Calculated properties

PBEsol gives W substituting for Mo (site 3 of 3) in a sheet of TaMo3ReS10 (1 in 6) an a-axis lattice constant of 3.163 Å, a unit-cell edge length b of 13.72 Å, a vertical height h between the lowest and highest atoms of 3.181 Å, an average of the 6 shortest interatomic distances from the doping site of 2.401 Å and a relative variation of the area per atom of 0.014 %. r2SCAN predicts that manganese palladium antimonide (Mn3Pd12Sb) [No. 123] has an a-axis lattice constant of 3.947 Å and a unit cell dimension c of 15.61 Å. PBEsol gives Ce substituting for Pu in Na3PuO4 [Fmmm] (1 in 4) an a-axis lattice constant of 6.615 Å, a unit-cell edge length b of 9.589 Å, a unit cell dimension c of 13.25 Å, an average of the 2 shortest interatomic distances from the doping site of 2.084 Å and a volumetric strain based on volume per atom of 0.806 %. r2SCAN predicts that substitutional Ag on the Zn site (AgZn) (next to 1 W, 5 Zn and 8 Zr) in intermetallic Zr4WZn3 [No. 123] (1 in 12) has an a-axis lattice constant of 3.372 Å, a unit cell dimension c of 13.17 Å, an average of the 14 shortest interatomic distances from the doping site of 3.120 Å and a volumetric strain based on volume per atom of 0.572 %. r2SCAN predicts that substitutional Sb on the Sn site (SbSn) (site 4 of 6) in Sn6Ge5Si [No. 156] (1 in 24) has an a-axis lattice constant of 4.316 Å, a unit cell dimension c of 21.37 Å, an average of the 4 shortest interatomic distances from the doping site of 2.782 Å and a volumetric strain based on volume per atom of 0.219 %. PBEsol gives Mn substituting for Ti (3-fold site) in Ti4AlN3 [P63/mmc] (4.17% Mn) an a-axis lattice constant of 2.960 Å, a unit cell dimension c of 23.17 Å, an average of the 3 shortest interatomic distances from the doping site of 2.004 Å and a volumetric strain based on volume per atom of -0.711 %. r2SCAN gives substitutional Al on the Pd site (AlPd) in merenskyite (PdTe2) (1 in 9) an a-axis lattice constant of 4.062 Å, a unit cell dimension c of 5.308 Å, an average of the 6 shortest interatomic distances from the doping site of 2.742 Å and a volumetric strain based on volume per atom of 1.254 %. r2SCAN gives Ti substituting for Pd in MnP-type PdSi [Pnma] (1 in 16) an a-axis lattice constant of 5.618 Å, a unit-cell edge length b of 3.382 Å, a unit cell dimension c of 6.235 Å, an average of the 10 shortest interatomic distances from the doping site of 2.704 Å and a volumetric strain based on volume per atom of 0.314 %. r2SCAN gives substitutional S on the Br site (SBr) (site 1 of 3) in rubidium copper bromide (Rb2CuBr3) [No. 62] (1 in 24) an a-axis lattice constant of 13.13 Å, a unit-cell edge length b of 4.432 Å, a unit cell dimension c of 13.65 Å, a mean shortest interatomic distance from the doping site of 2.091 Å and a volumetric strain based on volume per atom of 0.517 %. PBEsol gives substitutional Pd on the Cu site (PdCu) (next to 3 Co, 6 Cu and 3 Ru) in intermetallic Ru3Co7Cu4 [No. 156] (25% Pd) an a-axis lattice constant of 2.579 Å, a unit cell dimension c of 28.52 Å, an average of the 12 shortest interatomic distances from the doping site of 2.636 Å and a volumetric strain based on volume per atom of 2.112 %. PBEsol gives ordered Mg0.25Cd0.5Hg0.25Te [No. 82] an a-axis lattice constant of 6.488 Å, a unit cell dimension c of 12.96 Å, a mass density of 5.845 g/cm3, an average nearest-neighbor distance ⟨d_NN⟩ of 2.798 Å and an average distance from Cd to its 4 nearest neighbors of 2.812 Å. r2SCAN gives K3Zn2F7 [I4/mmm] an a-axis lattice constant of 4.054 Å and a unit cell dimension c of 21.10 Å. In the lab, it shows a = 4.063, c = 21.22 Å (Sr3Ti2O7 type). r2SCAN predicts that As substituting for Te (site 1 of 2) in InSbTe2 [R3m] (1 in 14) has an a-axis lattice constant of 4.328 Å, a unit cell dimension c of 23.86 Å, an average of the 6 shortest interatomic distances from the doping site of 2.964 Å and a volumetric strain based on volume per atom of -3.722 %. PBEsol gives cadmium mercury zinc selenide (CdHgZnSe3) [No. 1] an a-axis lattice constant of 4.190 Å, a unit-cell edge length b of 6.883 Å and a unit cell dimension c of 11.18 Å. HSE06 gives lanthanum yttrium sulfide (LaYS3) [No. 11] an a-axis lattice constant of 7.900 Å, a unit-cell edge length b of 4.006 Å and a unit cell dimension c of 7.938 Å. HSE06 gives substitutional Ir on the Si site (IrSi) (site 1 of 2) in SiO2 [No. 72] (16.7% Ir) an a-axis lattice constant of 5.245 Å, a unit-cell edge length b of 10.62 Å, a unit cell dimension c of 9.205 Å, an average of the 4 shortest interatomic distances from the doping site of 1.896 Å and a volumetric strain based on volume per atom of 4.572 %. PBEsol predicts that substitutional Bi on the S site (BiS) in a sheet of GdSI (1 in 12) has an a-axis lattice constant of 4.179 Å, a unit-cell edge length b of 5.411 Å, a vertical height h between the lowest and highest atoms of 6.804 Å, an average of the 4 shortest interatomic distances from the doping site of 3.150 Å and a relative variation of the area per atom of 1.393 %. r2SCAN gives barium scandium zirconium oxide (Ba3Sc2ZrO9) [No. 164] an a-axis lattice constant of 5.921 Å and a unit cell dimension c of 7.265 Å. r2SCAN gives substitutional Ga on the Zn site (GaZn) (site 1 of 2) in Cd4Zn2STe5 [No. 1] (1 in 6) an a-axis lattice constant of 4.468 Å, a unit-cell edge length b of 8.918 Å, a unit cell dimension c of 9.988 Å, an average of the 4 shortest interatomic distances from the doping site of 2.765 Å and a volumetric strain based on volume per atom of 1.129 %. r2SCAN gives MgCd5SeTe5 [No. 6] an a-axis lattice constant of 7.916 Å, a unit-cell edge length b of 4.580 Å and a unit cell dimension c of 11.20 Å. r2SCAN predicts that substitutional Be on the Al site (BeAl) in 211 MAX phase Ta2AlC (1 in 8) has an a-axis lattice constant of 3.072 Å, a unit cell dimension c of 13.86 Å, an average of the 12 shortest interatomic distances from the doping site of 2.936 Å and a volumetric strain based on volume per atom of -0.792 %. r2SCAN+D3(BJ) gives substitutional Te on the Se site (TeSe) (site 2 of 2) in Ti3S4Se2 [No. 156] (1 in 8) an a-axis lattice constant of 3.450 Å, a unit cell dimension c of 17.66 Å, an average of the 3 shortest interatomic distances from the doping site of 2.764 Å and a volumetric strain based on volume per atom of 1.292 %. r2SCAN predicts that substitutional Pb on the Mg site (PbMg) in magnesium lanthanum nickel arsenide (MgLaNi2As2) [No. 12] (1 in 4) has an a-axis lattice constant of 7.047 Å, a unit-cell edge length b of 4.066 Å, a unit cell dimension c of 7.775 Å, an average of the 12 shortest interatomic distances from the doping site of 2.983 Å and a volumetric strain based on volume per atom of 7.197 %. r2SCAN predicts that substitutional P on the N site (PN) in tantalum molybdenum nitride (Ta5MoN6) [No. 174] (16.7% P) has an a-axis lattice constant of 5.385 Å, a unit cell dimension c of 5.902 Å, an average of the 5 shortest interatomic distances from the doping site of 2.380 Å and a volumetric strain based on volume per atom of 8.790 %.